Within PBE+U, CuZnFe4O8 (space group R3m) is found to have a largest atomic spin magnetic moment of 4.270 Bohr magnetons. Sr2IrSnO6 (space group P4/mmm) was studied in PBE, where its net magnetization equals 0.04 μB per atom.